Computed values

GaAlN2 [#156] by PBEsol => volume 10.9 Å³/atom
TiMoGe4 [P2/c] by PBEsol => volume 15.2 Å³/atom
InFe3O6 [#146] by PET-OMat-S (machine-learned potential) => volume 11.2 Å³/atom
TiWSi4 [#22] by MS2 => volume 13.6 Å³/atom
HfTaAl3C4 [#187], -1.6% strain applied along the [1-100] axis by SevenNet-l3i5 (machine-learned potential) => volume 11.5 Å³/atom
Hf2S3Te [P3m1] by PBE+D3(BJ) (remark: doubtful) => volume 23.4 Å³/atom
ScAl3N4 [#215] by LDA => volume 11.2 Å³/atom
CrTiZrN3 [Imm2], -0.5% biaxial strain in the (001) plane by MACE-MPA-0 (machine-learned potential) => volume 10.1 Å³/atom
Y2GaIn2As [Amm2], at 0.5 GPa by LDA => volume 21.6 Å³/atom
CdCrSe2 [#160] by PET-OMat-S (machine-learned potential) => volume 27.0 Å³/atom
HgMgSe2 [#160] by PBEsol => volume 27.5 Å³/atom
zirconium titanate [#186] by PBEsol => volume 27.2 Å³/atom